Calculated properties

Within PBEsol, CsIrTe2 in P-3m1 is found to have a Voigt–Reuss–Hill shear modulus of 28.65 GPa, a Young's modulus (Voigt–Reuss–Hill average) of 72.31 GPa, a single-crystal elastic constant C11 of 105.5 GPa, a single-crystal elastic constant C12 of 36.08 GPa and a single-crystal elastic constant C13 of 27.55 GPa.
Within HSE06, TiNbC2 in P4/mmm is found to have a volume per atom of 10.5 A^3/atom.